DFT results

Within LAK on r2SCAN geometries, a Zn atom (bonded to 5 O; to 4 O without the defect; 3.97 Å from the defect) at an O vacancy (charge +2; the missing O was bonded to 3 In; nearest metals In at 2.1 Å, In at 2.2 Å, In at 2.2 Å, Zn at 3.0 Å and In at 3.2 Å) in amorphous-phase InGaZnO4 (remark: such values missed their lab check; a learned potential made the glass) is found to have a C_Q (e²qQ/h) of ⁶⁷Zn of -16.5 MHz.